Computed values

Calculations on the reaction EtOH → OEt* + H* (by O-H scission; EtOH = ethanol) on amorphous MoO$_{3}$ with 4.1 OH/nm² (model of the native oxide on Mo) (1.46 nm² supercell) with rev-vdW-DF2//r2SCAN+rVV10 (remark: not checked against measurements; one patch of a glass that a learned potential made) yield a reaction energy to the adsorbed products, relative to the separated reactants of -0.76 eV.